hcp Ar (P63/mmc): theory against experiment

Lattice constant c. Calculations give 6.397 Å with HSE06+D3. In the lab it is 6.141 Å (β (hcp, Mg type)) and 6.143 Å (hcp, 4 K, metastable).

Lattice constant a. Calculations give 3.916 Å with HSE06+D3. Measurements give 3.76 Å (β, hP2, below 83.8 K).